First-principles data

PBEsol run on trigonal Cd₂Hg₄STe₅ (P3m1, no. 156), ε_[1-100] = +1%, uniaxial finished: E_strain = 0.292 meV atom⁻¹, uniaxial normal stress (compression negative) = 0.331 GPa
r²SCAN run on orthorhombic CuBiS₂ (Pnma, no. 62), ε_[001] = -1.6%, uniaxial finished: E_strain = 0.943 meV atom⁻¹, uniaxial normal stress (compression negative) = -0.850 GPa
mBEEF run on thortveitite (scandium disilicate), -3% (100) biaxial strain finished: E_strain = 18.62 meV atom⁻¹, average in-plane stress (tensile positive) = -8.098 GPa
r²SCAN+D3(BJ)-ATM run on tetragonal FrGaO₂ (I-42d, no. 122), -2.4% (001) biaxial strain finished: E_strain = 6.044 meV atom⁻¹, average in-plane stress (tensile positive) = -2.152 GPa
PET-OMat-S (machine-learned potential) run on hexagonal silica (P6₃22, no. 182), +1.12% [11-20]/[1-100] shear strain finished: E_strain = 0.043 meV atom⁻¹, σ_shear = 0.312 GPa
LDA run on rock-salt tantalum carbide (Fm-3m, no. 225), ε_[110] = +3%, uniaxial (remark: doubtful) finished: E_strain = 13.90 meV atom⁻¹
PET-OMat-S (machine-learned potential) run on orthorhombic TaW₃Mo₄ (Pmmm, no. 47), +0.75% (100) biaxial strain finished: E_strain = 2.811 meV atom⁻¹, average in-plane stress (tensile positive) = 3.652 GPa
PET-OMat-S (machine-learned potential) run on 2H-zinc sulfide, ε_[1-100] = +0.75%, uniaxial finished: E_strain = 0.351 meV atom⁻¹, uniaxial normal stress (compression negative) = 0.733 GPa
LDA run on monoclinic ordered MgSe₀.₇₅Te₀.₂₅ (Cm, no. 8), +1% [010] uniaxial strain, lateral dimensions fixed finished: E_strain = 0.571 meV atom⁻¹, uniaxial normal stress (compression negative) = 0.657 GPa
rVV10 run on monoclinic MgPb₂I₆ (C2/m, no. 12), ε_[010] = +3%, uniaxial finished: E_strain = 2.374 meV atom⁻¹, uniaxial normal stress (compression negative) = 0.588 GPa
MACE-MPA-0 (machine-learned potential) run on monoclinic NiW₃B₄ (Cm, no. 8), +5.4% [100]/[010] shear strain finished: E_strain = 13.52 meV atom⁻¹, σ_shear = 8.094 GPa
PBEsol run on orthorhombic palladium tetrafluoride (Fdd2, no. 43), (001) biaxial strain, ε_∥ = +2.4%, ε_⊥ = 0 finished: E_strain = 5.925 meV atom⁻¹, average in-plane stress (tensile positive) = 2.992 GPa